* free-standing (101)-oriented anatase TiO2 film (I41/amd, 6 cation layers thick), 2 × 1 lateral supercell, no passivation, Lu_Ti ×2 and V_O ×1 per 39 Å² cell, dopants in the mid-slab layers: PBEsol on r²SCAN+rVV10 geometries (remark: not checked against measurements) solution energy (taking up bixbyite Lu2O3 and giving off rutile TiO2) 0.971 eV per Lu, doping-induced change in vacuum-level offset (absolute value) 0.46 eV